Computed values

Task: estimate the r²SCAN result for U3Si2C2 (I4/mmm) (remark: the magnetic order is undecided).
Answer: total magnetic moment per atom 0.98 μ_B/atom

Task: estimate the r²SCAN result for Hf₃ZrN₄ (P6̄m2).
Answer: total magnetic moment per atom 0.00 μ_B/atom

Task: estimate the GGA-PBE result for WB (Fm-3m).
Answer: total magnetic moment per atom 0.00 μ_B/atom

Q: What does r²SCAN give for KFeSe₂ (Pna2₁)?
A: The total magnetic moment per atom is 0.00 μ_B/atom.

Q: What does r²SCAN give for Cs₂HgPtCl₆ (I4/mmm)?
A: The total magnetic moment per atom is 0.00 μ_B/atom.

Q: What does r²SCAN give for RaSrHf₂O₆ (Cmmm)?
A: The total magnetic moment per atom is 0.00 μ_B/atom.

Q: What does r²SCAN give for NbPtB (Cmcm)?
A: The total magnetic moment per atom is 0.00 μ_B/atom.

Task: estimate the r²SCAN result for Ca₄Mg₃In (Im3̄m).
Answer: total magnetic moment per atom 0.00 μ_B/atom